First-principles data

At the DFT-PBEsol level, the Cu₂Ni₂Ru (112̄0) surface (R3̄m) (6.4 Å film) shows a calculated electronic band gap of 0.00 eV. According to DFT (r2SCAN), the Rh₄NbHf₅ (110) surface (P4/mmm) (4.7 Å film) has a calculated electronic band gap of 0.00 eV. At the hybrid DFT (HSE06) level, In₃Ni₇ (C2/m) shows a calculated electronic band gap of 0.00 eV. According to hybrid DFT (HSE06), the (100) surface of KAg2PSe4 (I-42m) (3.4 Å film) has a calculated electronic band gap of 2.83 eV. At the vdW-DF3-opt1 level, the Tl₃Sr (111) surface (Pm3̄m) (11.3 Å film) shows a calculated electronic band gap of 0.00 eV. According to HSE03, the Ni₅Ir (101̄0) surface (P6̄2m) (7.5 Å film) has a calculated electronic band gap of 0.00 eV. According to hybrid DFT (HSE06), a (100) film of Bi₂AuPtBa (about 10 Å thick (on the ordered crystal's own axes)) has a calculated electronic band gap of 0.00 eV. At the hybrid DFT (HSE06) level, the (100) surface of WGeAs (C2/m) (12.0 Å film) shows a calculated electronic band gap of 0.00 eV.